Simulation summary

| formula | symmetry | case | theory | remark | highest phonon wavenumber at q = 0 (without LO–TO splitting) [cm-1] |
|---|---|---|---|---|---|
| BaAl | Pm-3m, #221 | - | PBEsol | without LO-TO splitting | 170 |
| CeAg2In Heusler compound | - | - | SevenNet-0 (machine-learned potential) | without LO-TO splitting | 104 |
| CdPb2SeTe2 | I-4m2, #119 | - | r²SCAN | without LO-TO splitting | 143 |
| ZnCdO2 | P4/mmm | +3.6% uniaxial strain along [001] | r²SCAN | without LO-TO splitting | 442 |
| β-tellurium trioxide | - | - | r²SCAN | without LO-TO splitting | 860 |
| Ta2VC | P63/mmc, #194 | at the lattice parameters of Ta2AlC | SevenNet-0 (machine-learned potential) | without LO-TO splitting | 612 |
| sulvanite-type Cu3VTe4 | P-43m | - | PBEsol | without LO-TO splitting | 288 |
| Ta2Pb | I4/mmm, #139 | - | PET-OMat-S (machine-learned potential) | without LO-TO splitting | 157 |